MACE-MPA-0 (machine-learned potential) run on TaWSSe3 (P3m1), substitutional iron impurity at the tungsten site, 1 in every 4 substituted (remark: doubtful: it includes the strain energy of another functional's geometry) finished: substitution energy = 1.6 eV
PW91 run on In2GaAlSb4 (P-4m2), Si substituting for Ga, 1 in 4 (remark: doubtful: it includes the strain energy of another functional's geometry) finished: substitution energy = 1.1 eV
DFT-PBE run on wurtzite indium monophosphide (P6_3mc), substitutional lead impurity at the indium site, 1 in every 18 substituted (remark: doubtful) finished: substitution energy = 1.3 eV
WC run on In4NP2Sb (P-4m2), substitutional germanium impurity at the phosphorus site, 1 in every 8 substituted (remark: doubtful: it includes the strain energy of another functional's geometry) finished: substitution energy = 0.8 eV
MACE-MPA-0 (machine-learned potential) run on NaBi (P4/mmm), substitutional zirconium impurity at the sodium site, 1 in every 16 substituted finished: substitution energy = 0.5 eV
SCAN run on hR6-calcium disilicide, substitutional lanthanum impurity at the calcium site, 1 in every 8 substituted (remark: doubtful: it includes the strain energy of another functional's geometry) finished: substitution energy = -0.3 eV
AM05 run on Al2AsSb (R3m), Zn substituting for Al (next to 3 As and 1 Sb), 1 in 14 (remark: doubtful: it includes the strain energy of another functional's geometry) finished: substitution energy = 0.8 eV
DFT-r2SCAN run on Ti2CSn MAX phase (P6_3/mmc), substitutional niobium impurity at the titanium site, biaxially strained by +1.6% in the ordered crystal's own (0001) plane, 1 out of 16 (remark: doubtful) finished: substitution energy = 0.6 eV
DFT (LDA) run on ordered Si0.5Sn0.5 (R3m), substitutional antimony impurity at the tin site (next to 4 Sn), 1 in every 16 substituted (remark: doubtful: it includes the strain energy of another functional's geometry) finished: substitution energy = 0.2 eV
SCAN run on molybdenite (moly disulfide) (P6_3/mmc), substitutional bismuth impurity at the sulfur site, +3.6% (0001) epitaxial strain, dopant fraction 1/16 (remark: doubtful: it includes the strain energy of another functional's geometry) finished: substitution energy = 2.5 eV
DFT (LDA) run on C11b Cr2Al (I4/mmm), Sn substituting for Al, 1 in 9 (remark: doubtful: it includes the strain energy of another functional's geometry) finished: substitution energy = 1.2 eV
DFT-PBEsol run on Ti2GeSi3 (C2221), Al substituting for Ge, 1 in 4 finished: substitution energy = 0.3 eV